Calculated properties

| Compound | Symmetry | Case | Theory | Remark | Result | expt. |
|---|---|---|---|---|---|---|
| SnSi2Ge3 | P3m1 | - | GGA-PBEsol | - | a 4.056 Å; unit cell dimension c 9.960 Å | - |
| ZrPI | P3m1 | - | HSEsol | - | theoretical E_gap 2.09 eV | - |
| CoNiCu | P3m1 | - | PET-OMat-S (machine-learned potential) | - | VRH shear modulus G 75.36 GPa; VRH Young's modulus 198.0 GPa; c11 311.6 GPa; c12 129.1 GPa; c13 98.58 GPa; c33 319.4 GPa | - |
| A15 Ta3Au | - | - | r²SCAN | - | VRH shear modulus G 78.66 GPa; VRH Young's modulus 210.4 GPa; c11 419.7 GPa; c12 114.0 GPa; c44 48.71 GPa; VRH Poisson's ratio 0.338 | - |
| VPdNi | Imm2 | (110) surface, 6.5 Å film | GGA-PBE | - | work function 4.85 eV | - |
| ZrTiS3Se | P3m1 | P_S (site 2 of 3), site fraction 1/12 | rev-vdW-DF2 | doubtful | density of states N(E) averaged over approximately E_F ± 0.4 eV 0.321 states/eV per atom | - |
| Au(111) surface | - | 7.1 Å thick film | GGA-PBEsol | - | mean nearest-neighbor separation 2.902 Å; film thickness t from the outermost nuclear positions 4.773 Å; minimum atomic pair distance r_min 2.902 Å | - |
| Cd4TeSe2S | P-42m | - | GGA-PBEsol | - | m_e* 0.05 m₀ | - |
| orthorhombic PtSi(001) surface | Pnma | 11.8 Å thick film | GGA-PBE | doubtful: it includes the strain energy of another functional's geometry | surface formation energy 1.49 J/m² | - |
| Si2N2O(110) surface | Cmc21 | 18.9 Å thick film | HSE06@PBE | - | theoretical lowest direct bandgap 5.483 eV | - |
| SnGe2SiO8 | C2 | - | SevenNet-0 (machine-learned potential) | - | volume per atom 16.4 A^3/atom | - |
| MgCdICl3 | - | sheet | HSE06@PBE | - | theoretical E_gap 4.42 eV | - |
| 2H-SiGe(11-20) surface | - | slab thickness 7.8 Å, H-passivated | GGA-PBEsol | - | centre-to-centre vertical distance between the film's highest and lowest atoms other than hydrogen 5.821 Å; smallest separation between two non-hydrogen atoms 2.388 Å | - |
| VMnP | P4/nmm | - | MACE-MPA-0 (machine-learned potential) | - | heat of formation -0.68 eV per atom | - |
| RuAl2 | Fddd | neutral Li interstitial, 24-atom cell, Al-rich | WC | doubtful: it includes the strain energy of another functional's geometry | ΔE_f 4.61 eV | - |
| CoNi3Si8 | Pm-3m | neutral Si_Ni, 24-site supercell | GGA-PBE | - | density of states N(E) averaged over approximately E_F ± 0.4 eV 0.280 states/eV per atom | - |
| 1T-SnSe2 | - | free-standing 2D crystal, 2 ML | HSE06@PBE | - | theoretical E_gap 1.23 eV | bulk SnSe2 (P-3m1): band gap 1.0 eV |
| HfNi4As2(001) surface | P42/mnm | 9.4 Å thick film | revPBE | - | density of states N(E) averaged over approximately E_F ± 0.2 eV 0.824 states/eV per atom | - |
| Bi2Te3 | R-3m | free-standing 2D crystal, 3 ML | PBE+D3(BJ) | - | mean nearest-neighbor separation 3.099 Å; geometric thickness (center to center of the outermost atoms) 27.82 Å; mean layer spacing 10.14 Å | - |
| Pt4SSe7 | Pm | free-standing 2D crystal, 2 ML | rev-vdW-DF2 | doubtful | ionisation energy 5.30 eV | - |
| Tl3AsSe3 | R3m | Ti_Tl, site fraction 1/12 | r²SCAN | - | total spin magnetic moment of the cell 1 μB; maximum atom-resolved spin moment 0.630 μB | - |
| Pb2SSe(11-20) surface | R-3m | 4.2 Å thick film | GGA-PBEsol | - | mean nearest-neighbor separation 2.725 Å; film thickness t from the outermost nuclear positions 1.993 Å; minimum atomic pair distance r_min 2.693 Å | - |
| SnS2 | I-42d | (110) surface, 7.8 Å film | HSE06@PBE | - | EA 4.54 eV | SnS2 (P-3m1): electron affinity 4.24 eV |
| In3AlN4 | P3m1 | neutral In_Al, 32-site supercell | GGA-PBEsol | - | mean outward NN displacement Δr around the defect 0.174 Å; largest host-atom relaxation distance 0.193 Å | - |